Computed values

Compound	Case	Functional	Remark	Result
gas-phase reaction TeHF → TeH + F	-	PBE0-D3(BJ)	spin-orbit coupling is treated only roughly	DH_298 (bond dissociation enthalpy) 324.4 kJ mol⁻¹; ΔS(298 K, 1 bar) for the reaction 110 J/(mol K)
the gas-phase reaction Ni(allyl)(hfac) → Ni(hfac) + allyl	hfac: hexafluoroacetylacetonato	r²SCAN-D4//PBE0-D3(BJ)	not checked against measurements	DH_298 (bond dissociation enthalpy) 276.9 kJ mol⁻¹
gas-phase reaction GeH2(OH2) → GeH2 + H2O	-	r²SCAN-D4//PBE0-D3(BJ)	not checked against measurements	DH_298 (bond dissociation enthalpy) 60.4 kJ mol⁻¹
the gas-phase reaction Ge(iPr-fmd)2 → Ge(iPr-fmd) + iPr-fmd	iPr-fmd: N,N'-diisopropylformamidinato	PBE0-D3(BJ)	not checked against measurements	DH_298 (bond dissociation enthalpy) 288.1 kJ mol⁻¹; ΔS(298 K, 1 bar) for the reaction 228 J/(mol K)
gas-phase reaction TiMe → Ti + Me	-	r²SCAN-D4//PBE0-D3(BJ)	a ground state's spin is unsure	DH_298 (bond dissociation enthalpy) 265.0 kJ mol⁻¹
the gas-phase reaction Cr(CO)5(PH3) → Cr(CO)5 + PH3	-	r²SCAN-D4//PBE0-D3(BJ)	this method missed its lab check	DH_298 (bond dissociation enthalpy) 149.9 kJ mol⁻¹
gas-phase reaction CuCl(NH3) → CuCl + NH3	-	CCSD(T)//PBE0-D3(BJ)	-	DH_298 (bond dissociation enthalpy) 188.6 kJ mol⁻¹
the gas-phase reaction Ag(acnac) → Ag + acnac	acnac: 4-methylamino-3-penten-2-onato	PBE0-D3(BJ)	not checked against measurements	DH_298 (bond dissociation enthalpy) 202.5 kJ mol⁻¹; ΔS(298 K, 1 bar) for the reaction 142 J/(mol K)
gas-phase reaction WCl3(OiPr)3 → WCl3(OiPr)2 + OiPr	-	PBE0-D3(BJ)	not checked against measurements	DH_298 (bond dissociation enthalpy) 287.7 kJ mol⁻¹; ΔS(298 K, 1 bar) for the reaction 207 J/(mol K)
gas-phase reaction Ni(CO)3(NCMe) → Ni(CO)2(NCMe) + CO	NCMe: acetonitrile	ωB97M(2)//PBE0-D3(BJ)	this method missed its lab check	DH_298 (bond dissociation enthalpy) 138.5 kJ mol⁻¹
gas-phase reaction TaCl4(OCH2CF3) → TaCl4 + OCH2CF3	-	ωB97M-V//PBE0-D3(BJ)	not checked against measurements; unsure, as CCSD(T) disagrees	DH_298 (bond dissociation enthalpy) 371.6 kJ mol⁻¹; reaction Gibbs energy, Δ_rG, at T = 298 K and p = 1 bar 314 kJ mol⁻¹; reaction Gibbs energy, Δ_rG, at T = 500 K and p = 1 bar 273 kJ mol⁻¹; reaction Gibbs energy, Δ_rG, at T = 700 K and p = 1 bar 232 kJ mol⁻¹
gas-phase reaction GaBr3(NMe3) → GaBr3 + NMe3	-	r²SCAN-D4//PBE0-D3(BJ)	this method missed its lab check	DH_298 (bond dissociation enthalpy) 147.1 kJ mol⁻¹
the gas-phase reaction InMe3(OH2) → InMe3 + H2O	-	ωB97M(2)//PBE0-D3(BJ)	this method missed its lab check	DH_298 (bond dissociation enthalpy) 37.9 kJ mol⁻¹
gas-phase reaction Y(EtCp)3 → Y(EtCp)2 + EtCp	-	r²SCAN-D4//PBE0-D3(BJ)	not checked against measurements	DH_298 (bond dissociation enthalpy) 371.6 kJ mol⁻¹
gas-phase reaction SnCl2(AsH3) → SnCl2 + AsH3	-	CCSD(T)//PBE0-D3(BJ)	not checked against measurements	DH_298 (bond dissociation enthalpy) 30.3 kJ mol⁻¹
gas-phase reaction BMe2(iBu) → BMe2 + iBu	-	ωB97M(2)//PBE0-D3(BJ)	not checked against measurements	DH_298 (bond dissociation enthalpy) 426.9 kJ mol⁻¹
gas-phase reaction Ca(dmap)2 → Ca(dmap) + dmap	dmap: 1-dimethylamino-2-propoxo	ωB97M(2)//PBE0-D3(BJ)	not checked against measurements	DH_298 (bond dissociation enthalpy) 455.6 kJ mol⁻¹
the gas-phase reaction AlMe2(acac) → AlMe2 + acac	acac: acetylacetonato	ωB97M-V//PBE0-D3(BJ)	not checked against measurements	DH_298 (bond dissociation enthalpy) 582.3 kJ mol⁻¹; reaction Gibbs energy, Δ_rG, at T = 298 K and p = 1 bar 519 kJ mol⁻¹; reaction Gibbs energy, Δ_rG, at T = 500 K and p = 1 bar 475 kJ mol⁻¹; reaction Gibbs energy, Δ_rG, at T = 700 K and p = 1 bar 432 kJ mol⁻¹
gas-phase reaction AlMe2(OiPr) → AlMe(OiPr) + Me	-	CCSD(T)//PBE0-D3(BJ)	not checked against measurements	DH_298 (bond dissociation enthalpy) 344.8 kJ mol⁻¹
the gas-phase reaction InMe2(StBu) → InMe2 + StBu	-	ωB97M-V//PBE0-D3(BJ)	not checked against measurements	DH_298 (bond dissociation enthalpy) 313.6 kJ mol⁻¹; reaction Gibbs energy, Δ_rG, at T = 298 K and p = 1 bar 260 kJ mol⁻¹; reaction Gibbs energy, Δ_rG, at T = 500 K and p = 1 bar 222 kJ mol⁻¹; reaction Gibbs energy, Δ_rG, at T = 700 K and p = 1 bar 183 kJ mol⁻¹
the gas-phase reaction Ge(NEt2)2 → Ge(NEt2) + NEt2	-	ωB97M(2)//PBE0-D3(BJ)	not checked against measurements	DH_298 (bond dissociation enthalpy) 284.8 kJ mol⁻¹
gas-phase reaction W(CO)5(NCMe) → W(CO)5 + MeCN	NCMe: acetonitrile	ωB97M(2)//PBE0-D3(BJ)	this method missed its lab check	DH_298 (bond dissociation enthalpy) 150.6 kJ mol⁻¹
gas-phase reaction GaBr3(NHMe2) → GaBr3 + HNMe2	-	CCSD(T)//PBE0-D3(BJ)	-	DH_298 (bond dissociation enthalpy) 156.2 kJ mol⁻¹
gas-phase reaction FeF2 → FeF + F	-	ωB97M-V//PBE0-D3(BJ)	a ground state's spin is unsure	DH_298 (bond dissociation enthalpy) 564.1 kJ mol⁻¹; reaction Gibbs energy, Δ_rG, at T = 298 K and p = 1 bar 525 kJ mol⁻¹; reaction Gibbs energy, Δ_rG, at T = 500 K and p = 1 bar 498 kJ mol⁻¹; reaction Gibbs energy, Δ_rG, at T = 700 K and p = 1 bar 471 kJ mol⁻¹